First-principles data

[r²SCAN ΔSCF on r²SCAN+rVV10 geometries] gaseous propene, C atom (bonded to 2 H and C), isolated molecular species: C 1s core ionization energy (vacuum-level reference, calibrated using one measured peak) = 290.20 eV, C 1s binding energy shift relative to C bonded to 4 H in gas-phase CH4 = -0.64 eV, initial-state contribution to the carbon 1s chemical shift from carbon with 4 bonded hydrogen neighbours in CH4 vapour = 0.26 eV, final-state component ΔE_final of the C 1s shift from C bonded to 4 H in CH4 gas = -0.90 eV
[PBEsol ΔSCF on r²SCAN+rVV10 geometries] bare (110) face of RuAl, C atom (in C2H5N; bonded to 2 H and N, and to Ru of the surface) of reacted Ta(NMe2)5 (split into C8H24N4Ta (on Al and Ru), C2H5N (on Al and Ru) and H (on Ru)), areal coverage of 1.00 per square nanometer (remark: its lab check passed, but had no case like this; other products may be lower): C 1s binding energy (referenced to the Fermi level, calibrated to one measured line) = 284.92 eV
[HSE06 ΔSCF on r²SCAN+rVV10 geometries] OH-terminated m-HfO2(-111) (terminal OH: 2.3 nm⁻², bridging OH: 2.3 nm⁻²), C atom (in C12H27HfO3; bonded to 3 H and C; one of 9 alike) of the adsorbed product of the step O-H* + Hf(OtBu)4 → O-Hf(OtBu)3* + tBuOH, areal coverage of 0.76 per square nanometer (remark: its lab check passed, but had no case like this; the product may have lower forms): C 1s XPS binding energy referred to the vacuum level of the surface before adsorption and calibrated to a single measured peak = 290.24 eV
[r²SCAN ΔSCF on r²SCAN+rVV10 geometries] Ru(0001) with one hcp-bound O atom per four top-layer Ru atoms (2×2 periodicity), C atom (bonded to 3 H and N; C-N 1.46 Å; one of 4 alike) of intact adsorbed ZrCp(NMe2)3, areal coverage of 0.99 per square nanometer (remark: its lab check passed, but had no case like this): C 1s binding energy (referenced to the Fermi level, calibrated to one measured line) = 285.25 eV
[PBEsol ΔSCF on r²SCAN+rVV10 geometries] SiO2(101) (α-cristobalite, single SiOH: 4.9 nm⁻²), C atom (in a molecule with no bond to the surface; bonded to 2 H, C and S) of intact adsorbed HexSH, areal coverage of 0.61 per square nanometer (remark: its lab check passed, but had no case like this): C 1s XPS binding energy referred to the vacuum level of the surface before adsorption and calibrated to a single measured peak = 290.81 eV
[HSE06 ΔSCF on r²SCAN+rVV10 geometries] α-Al2O3 (0001) (hydroxylated, bridging OH: 15.3 nm⁻²), C atom (bonded to 3 H and Ga; one of 3 alike) of intact adsorbed GaMe3, areal coverage of 0.73 per square nanometer (remark: its lab check passed, but had no case like this): C 1s XPS binding energy referred to the vacuum level of the surface before adsorption and calibrated to a single measured peak = 288.00 eV
[RPBE ΔSCF on r²SCAN+rVV10 geometries] Mo(110), with half a layer of O in threefold hollows (2×1), C atom (in C6H8Ru; bonded to 2 H and 2 C; one of 2 alike) of reacted (benzene)(1,3-cyclohexadiene)ruthenium (split into C6H8Ru (on Mo and O) and C6H6 (with no bond to the surface)), coverage 0.89 per nm² (remark: its lab check passed, but had no case like this; other products may be lower): C 1s binding energy (referenced to the Fermi level, calibrated to one measured line) = 284.82 eV
[PBEsol ΔSCF on r²SCAN+rVV10 geometries] bare Co(0001) surface, C atom (in CH3Al; bonded to 3 H and Al) of reacted AlMe3 (split into CH3Al (on Co) and 2 × CH3 (on Co)), areal coverage of 1.19 per square nanometer (remark: its lab check passed, but had no case like this; other products may be lower; the hole is probably overscreened in this small cell): C 1s binding energy (referenced to the Fermi level, calibrated to one measured line) = 283.85 eV
[HSE06 ΔSCF on r²SCAN+rVV10 geometries] gaseous triethylphosphine (PEt3), C atom (bonded to 2 H, C and P; one of 3 alike), isolated molecular species: C 1s core ionization energy (vacuum-level reference, calibrated using one measured peak) = 290.16 eV, C 1s binding energy shift relative to C bonded to 4 H in gas-phase CH4 = -0.69 eV
[PBEsol ΔSCF on r²SCAN+rVV10 geometries] bare W(110) surface, C atom (in C3H9Si; bonded to 3 H and Si) of the adsorbed product of the step SiMe3(NMe2) → SiMe3* + NMe2*, areal coverage of 0.88 per square nanometer (remark: its lab check passed, but had no case like this; the product may have lower forms): C 1s binding energy (referenced to the Fermi level, calibrated to one measured line) = 283.91 eV
[PBEsol ΔSCF on r²SCAN+rVV10 geometries] gaseous triethylborane (BEt3), C atom (bonded to 3 H and C; one of 3 alike), isolated molecule: C 1s core ionization energy (vacuum-level reference, calibrated using one measured peak) = 290.35 eV, C 1s binding energy shift relative to C bonded to 4 H in gas-phase CH4 = -0.49 eV
[HSE06 ΔSCF on r²SCAN+rVV10 geometries] hydroxylated (-111) surface of monoclinic ZrO2 with 4.5 bridging OH groups per nm², C atom (in C3H7Cl2Si; bonded to 2 H and 2 C) of reacted Si(nPr)Cl3 (split into C3H7Cl2Si (on O and Zr) and Cl (on Zr)), areal coverage of 0.75 per square nanometer (remark: its lab check passed, but had no case like this; other products may be lower): C 1s XPS binding energy referred to the vacuum level of the surface before adsorption and calibrated to a single measured peak = 289.19 eV
[RPBE ΔSCF on r²SCAN+rVV10 geometries] bare Cu(111) surface, C atom (bonded to H and 2 C; one of 5 alike) of intact adsorbed aniline, areal coverage of 1.14 per square nanometer (remark: its lab check passed, but had no case like this): C 1s binding energy (referenced to the Fermi level, calibrated to one measured line) = 284.54 eV
[PBEsol ΔSCF on r²SCAN+rVV10 geometries] Si(100)-(2×1), with one H on each dimer atom, C atom (in C10H24MoN3; bonded to N and 3 C; one of 2 alike) of the adsorbed product of the step Si-H* + Mo(NtBu)2(NMe2)2 → Si-Mo(NtBu)2(NMe2)* + HNMe2, coverage 0.85 per nm² (remark: its lab check passed, but had no case like this; the product may have lower forms): C 1s XPS binding energy referred to the vacuum level of the surface before adsorption and calibrated to a single measured peak = 290.82 eV
[PBEsol ΔSCF on r²SCAN+rVV10 geometries] Si0.5Ge0.5(100)-(2×1):H with one H per dimer atom, C atom (in C12H15Ru; bonded to H, 2 C and Ru; one of 7 alike) of reacted (benzene)(1,3-cyclohexadiene)ruthenium (turned into C12H15Ru (with H from the slab, on Si)), areal coverage of 0.82 per square nanometer (remark: its lab check passed, but had no case like this; one random arrangement of the alloy; other products may be lower): C 1s XPS binding energy referred to the vacuum level of the surface before adsorption and calibrated to a single measured peak = 289.39 eV
[r²SCAN ΔSCF on r²SCAN+rVV10 geometries] gaseous phenol, C atom (bonded to H and 2 C; the 3rd highest in binding energy of 3 such), isolated molecular species: C 1s core ionization energy (vacuum-level reference, calibrated using one measured peak) = 290.04 eV, C 1s binding energy shift relative to C bonded to 4 H in gas-phase CH4 = -0.80 eV, initial-state contribution to the carbon 1s chemical shift from carbon with 4 bonded hydrogen neighbours in CH4 vapour = 0.56 eV, final-state component ΔE_final of the C 1s shift from C bonded to 4 H in CH4 gas = -1.36 eV
[PBEsol ΔSCF on r²SCAN+rVV10 geometries] bare Ir(111) surface, C atom (in C2H6In; bonded to 3 H and In; one of 2 alike) of the adsorbed product of the step InMe3 → InMe2* + Me*, areal coverage of 0.98 per square nanometer (remark: its lab check passed, but had no case like this; the product may have lower forms): C 1s binding energy (referenced to the Fermi level, calibrated to one measured line) = 282.73 eV
[HSE06 ΔSCF on r²SCAN+rVV10 geometries] (0001) surface of β-Si3N4 with NH2 and NH coverages of 6.0 and 6.0 nm⁻², C atom (bonded to 3 H and C; one of 3 alike) of intact adsorbed GaEt3, areal coverage of 0.67 per square nanometer (remark: its lab check passed, but had no case like this): C 1s XPS binding energy referred to the vacuum level of the surface before adsorption and calibrated to a single measured peak = 288.44 eV
[r²SCAN ΔSCF on r²SCAN+rVV10 geometries] bare Pnma-NiSi(010) (shortest cell edge along b), C atom (bonded to 3 H and Al) of intact adsorbed AlMe2Cl, areal coverage of 0.89 per square nanometer (remark: its lab check passed, but had no case like this; the thin slab distorts; the surface is metastable, as it has a lower form; at best metastable, as a reacted form is lower): C 1s binding energy (referenced to the Fermi level, calibrated to one measured line) = 283.55 eV
[HSE06 ΔSCF on r²SCAN+rVV10 geometries] (10-10)-oriented AlN whose outermost Al atoms each carry one NH2 and whose outermost N atoms each carry one H, C atom (in C2H7AlN; bonded to 2 H, C and Al) of the adsorbed product of the step N-AlEt2* + NH3 → N-AlEt(NH2)* + C2H6 (earlier: AlEt3 monomer binds at N-H and loses Et as C2H6), areal coverage of 1.08 per square nanometer (remark: its lab check passed, but had no case like this; the product may have lower forms): C 1s XPS binding energy referred to the vacuum level of the surface before adsorption and calibrated to a single measured peak = 287.90 eV
[HSE06 ΔSCF on r²SCAN+rVV10 geometries] bare (111) surface of cubic bixbyite In2O3, C atom (in C3H9Si; bonded to 3 H and Si; C-Si 1.86 Å; one of 2 alike) of the adsorbed product of the step SiMe3(NMe2) → SiMe3* + NMe2*, areal coverage of 0.56 per square nanometer (remark: its lab check passed, but had no case like this; the product may have lower forms): C 1s XPS binding energy referred to the vacuum level of the surface before adsorption and calibrated to a single measured peak = 289.11 eV
[PBEsol ΔSCF on r²SCAN+rVV10 geometries] bare Rh(111) surface, C atom (bonded to O and 2 C, and to Rh of the surface; C-O 1.40 Å, C-C 1.44 to 1.50 Å, C-surface Rh 2.12 Å) of intact adsorbed acetylacetone (enol), areal coverage of 1.01 per square nanometer (remark: its lab check passed, but had no case like this): C 1s binding energy (referenced to the Fermi level, calibrated to one measured line) = 285.81 eV
[RPBE ΔSCF on r²SCAN+rVV10 geometries] gaseous pentacarbonyliron (Fe(CO)5), C atom (bonded to O and Fe; the lower in binding energy of 2 such; one of 3 alike), isolated molecular species: C 1s core ionization energy (vacuum-level reference, calibrated using one measured peak) = 293.44 eV, C 1s binding energy shift relative to C bonded to 4 H in gas-phase CH4 = 2.60 eV
[RPBE ΔSCF on r²SCAN+rVV10 geometries] bare CoSi2(111), ending in a Si-Co-Si trilayer, C atom (in C3H5O; bonded to 3 H and C) of reacted EtCOOH (split into C3H5O (on Co and Si) and OH (on Si)), coverage 0.91 per nm² (remark: its lab check passed, but had no case like this; other products may be lower): C 1s binding energy (referenced to the Fermi level, calibrated to one measured line) = 284.47 eV